{"compound": "rhombohedral Sr3Bi2Te6", "space_group": "#166", "method": "r2SCAN+D3(BJ)", "effective mass of electrons [m_e]": 0.25}
{"compound": "triclinic C10H6Cl2N2S2", "space_group": "#2", "system": "at 2 GPa", "method": "MGGAC", "effective mass of electrons [m_e]": 0.95}
{"compound": "Sr2LaFe3O9", "space_group": "P-3m1", "system": "-1% biaxial strain in the (0001) plane", "method": "DFT-PBEsol", "volume [Å³/atom]": 10.8}
{"compound": "monoclinic YNiIn", "space_group": "#12", "method": "PET-OMat-S (machine-learned potential)", "Voigt–Reuss–Hill shear modulus [GPa]": 29.80, "E_VRH [GPa]": 78.97, "ΔE (vs. P-62m phase) [meV/atom]": 37.19, "polycrystalline Poisson's ratio ν (Hill average)": 0.325, "longitudinal wave speed cL in a polycrystal [km s⁻¹]": 4.067, "speed of sound (shear waves, polycrystal) [km s⁻¹]": 2.072}